Y2Si2O7 (amorphous), one triplet O2 molecule / PBE0-D3(BJ) on r2SCAN+rVV10 geometries (remark: not checked against measurements; a learned potential made the glass; the search can miss sites where the gas takes an electron or reacts) / incorporation energy at the lowest-energy site (relative to the isolated gas species, negative if bound, median of 5 supercells) 0.43 eV
CaMgSi2O6 (amorphous), one triplet O2 molecule / rev-vdW-DF2 on r2SCAN+rVV10 geometries (remark: not checked against measurements; a learned potential made the glass; the search can miss sites where the gas takes an electron or reacts) / incorporation energy at the lowest-energy site (relative to the isolated gas species, negative if bound, median of 5 supercells) 0.42 eV
Zr2Al2O7 (amorphous), one Kr atom / rev-vdW-DF2 on r2SCAN+rVV10 geometries (remark: not checked against measurements; a learned potential made the glass) / incorporation energy at the lowest-energy site (relative to the isolated gas species, negative if bound, median of 5 supercells) 2.04 eV
ZnSnO3 (amorphous), one Ne atom / rev-vdW-DF2 on r2SCAN+rVV10 geometries (remark: not checked against measurements; a learned potential made the glass; in some cells the energy may include a settling of the glass, or a lower site may be missing) / incorporation energy at the lowest-energy site (relative to the isolated gas species, negative if bound, median of 3 supercells) 0.70 eV
amorphous Al3O3N, one N2 molecule / r2SCAN on r2SCAN+rVV10 geometries (remark: not checked against measurements; a learned potential made the glass; for the intact gas, which may also react with the glass) / incorporation energy at the lowest-energy site (relative to the isolated gas species, negative if bound, median of 5 supercells) 2.11 eV
boron-doped amorphous silica (4 B per 15 Si, Si30B8O72 supercell), one triplet O2 molecule / r2SCAN+rVV10 (remark: not checked against measurements; the glass is a bond-switching model; the search can miss sites where the gas takes an electron or reacts) / incorporation energy at the lowest-energy site (relative to the isolated gas species, negative if bound, median of 5 supercells) -0.30 eV / zero-point-corrected solution energy at the lowest-energy site (gas-phase reference, negative when bound, median over 5 cells) -0.29 eV
Si52N56H16 model of Si-rich a-SiN:H with 13% hydrogen content, one HF molecule / r2SCAN+rVV10 (remark: not checked against measurements; the glass is a bond-switching model; for the intact gas, which may also react with the glass) / incorporation energy at the lowest-energy site (relative to the isolated gas species, negative if bound, median of 5 supercells) -0.67 eV / zero-point-corrected solution energy at the lowest-energy site (gas-phase reference, negative when bound, median over 5 cells) -0.61 eV